- Ni$_2$Al$_3$ [#164], Al randomly substituted for Ni, 30% of Ni sites, equivalent to 12.0 per 100 total lattice sites: PBEsol (remark: many defects may have changed form on relaxing) typical Ni–Ni NN distance 2.77 Å, typical distance d(Ni–Al) to the closest Al atom 2.39 Å, typical Al–Al NN distance 2.62 Å
- NiAl [#221], randomly distributed Ni vacancies, 24% of Ni sites, equivalent to 11.8 per 100 total lattice sites: PBEsol typical Ni–Ni NN distance 2.76 Å, typical distance d(Ni–Al) to the closest Al atom 2.43 Å, typical Al–Al NN distance 2.74 Å
- Al$_3$Ni [#62], anti-site disordering, LRO parameter 0.75, ordered = 1, random = 0: PBEsol typical Ni–Ni NN distance 3.05 Å, typical distance d(Ni–Al) to the closest Al atom 2.38 Å, typical Al–Al NN distance 2.67 Å